Computed values

RPBE + defect scattering theory run on LuAl3 [#221], antisite Al on the Lu sublattice (AlLu) (remark: not checked against measurements) finished: residual resistivity in the dilute limit = 11.0 μΩ cm per at.%
r2SCAN + defect scattering theory run on Al [Fm-3m], V on Al's site (remark: it's magnetic in only some functionals) finished: residual resistivity in the dilute limit = 6.23 μΩ cm per at.%
RPBE + defect scattering theory run on Cu [#225], substitutional Se (SeCu) finished: residual resistivity in the dilute limit = 8.80 μΩ cm per at.%
LAK + defect scattering theory run on ZrSi2 [Cmcm], interstitial P (remark: not checked against measurements; a host atom left its site as it relaxed) finished: residual resistivity in the dilute limit (averaged over directions) = 69.4 μΩ cm per at.%
r2SCAN + defect scattering theory run on Ni2Si [#62], antisite Si on the Ni sublattice (SiNi), Ni site, Wyckoff 4c, nearest neighbor Si, d_NN = 2.32 Å (remark: not checked against measurements) finished: residual resistivity in the dilute limit (averaged over directions) = 22.2 μΩ cm per at.%, residual resistivity in the dilute limit (along a) = 21.4 μΩ cm per at.%, residual resistivity in the dilute limit (along b) = 19.4 μΩ cm per at.%, residual resistivity in the dilute limit (along c) = 25.8 μΩ cm per at.%
r2SCAN + defect scattering theory run on CoSi2 [#225], S substituting for Si (SSi) (remark: not checked against measurements) finished: residual resistivity in the dilute limit = 2.54 μΩ cm per at.%
LAK + defect scattering theory run on Al3Ti [I4/mmm], Al vacancy, the 4d Al site, D022 structure (remark: not checked against measurements) finished: residual resistivity in the dilute limit (averaged over directions) = 18.5 μΩ cm per at.%
r2SCAN + defect scattering theory run on Ag [#225], off-center O_Ag finished: residual resistivity in the dilute limit = 7.25 μΩ cm per at.%
RPBE + defect scattering theory run on TiSi2 [#70], interstitial Cl (Cl_i), a < b < c axis setting (remark: not checked against measurements; a host atom left its site as it relaxed) finished: residual resistivity in the dilute limit (averaged over directions) = 30.6 μΩ cm per at.%
RPBE + defect scattering theory run on AlPt [#198], vacant Pt site (VPt) (remark: not checked against measurements; only the initial slope, as a whole at.% may add far less; spin-orbit coupling would change it) finished: residual resistivity in the dilute limit = 44.1 μΩ cm per at.%
LAK + defect scattering theory run on TaAl3 [#139], antisite Ta on the Al sublattice (TaAl), Al(4d) site in the D0_22 phase (remark: not checked against measurements; only the initial slope, as a whole at.% may add far less; may not be converged with the cell's size; spin-orbit coupling would change it) finished: residual resistivity in the dilute limit (averaged over directions) = 78.9 μΩ cm per at.%
LAK + defect scattering theory run on Al2Au [#225], off-center O_Au (remark: not checked against measurements; spin-orbit coupling would change it) finished: residual resistivity in the dilute limit = 15.1 μΩ cm per at.%